Simulation summary

With r2SCAN+D4, we obtain for N in R-3c a ρ_calc of 1.07 g/cc and a decomposition energy ΔEd (compound minus competing phases) of -36 meV/atom. In experiments on N2 (solid, Pa-3), the density is 1.026 g/cm³ (solid at low temperature).
With r2SCAN, we obtain for CoIn8 in P-62m a ρ_calc of 7.69 g/cc, an E_coh of 2.62 eV/atom and a density of states at the Fermi level of 0.39 per eV per atom.
With r2SCAN+rVV10, we obtain for P6Rh7Sr2 in P-42_1m a ρ_calc of 7.15 g/cc, a decomposition energy ΔEd (compound minus competing phases) of 8 meV/atom, an E_coh of 5.39 eV/atom and a density of states at the Fermi level of 0.46 per eV per atom.
With r2SCAN, we obtain for CeCoGe2 in Cmcm a ρ_calc of 7.72 g/cc, a decomposition energy ΔEd (compound minus competing phases) of -18 meV/atom, an E_coh of 4.75 eV/atom and a density of states at the Fermi level of 0.83 per eV per atom.
Calculations on X2 phase O5SiY2 with r2SCAN yield a ρ_calc of 4.43 g/cc, a decomposition energy ΔEd (compound minus competing phases) of -36 meV/atom and an E_coh of 7.04 eV/atom. Experimentally, it has a density of 4490 kg/m³, or 4.49 g/cm³ (I2/a setting).
With r2SCAN, we obtain for Fe6Co in R-3m a ρ_calc of 8.13 g/cc, a decomposition energy ΔEd (compound minus competing phases) of 7 meV/atom, an E_coh of 4.74 eV/atom and a density of states at the Fermi level of 0.59 per eV per atom.
With r2SCAN+rVV10, we obtain for Ag2GeTe2S in Cmc21 a ρ_calc of 5.82 g/cc, a decomposition energy ΔEd (compound minus competing phases) of 59 meV/atom and an E_coh of 3.17 eV/atom.
Calculations on S8Ta3W in Imm2 with r2SCAN+rVV10 yield a ρ_calc of 7.13 g/cc, a decomposition energy ΔEd (compound minus competing phases) of 7 meV/atom and a density of states at the Fermi level of 0.21 per eV per atom.
With r2SCAN, we obtain for ordered Mg0.2Zn0.8Se in I-4 a ρ_calc of 4.83 g/cc, a decomposition energy ΔEd (compound minus competing phases) of 9 meV/atom and an E_coh of 2.99 eV/atom.
With r2SCAN+U, we obtain for Cu3Ga4NdO12 in Im-3 a ρ_calc of 6.80 g/cc and a decomposition energy ΔEd (compound minus competing phases) of 32 meV/atom.
Calculations on Bi2C4O6 in C2/m with r2SCAN yield a ρ_calc of 5.52 g/cc, a decomposition energy ΔEd (compound minus competing phases) of 260 meV/atom and an E_coh of 5.21 eV/atom.
With r2SCAN+D4, we obtain for 1T-HfTe2 in P-3m1 a ρ_calc of 7.62 g/cc, a decomposition energy ΔEd (compound minus competing phases) of -133 meV/atom and a density of states at the Fermi level of 0.10 per eV per atom.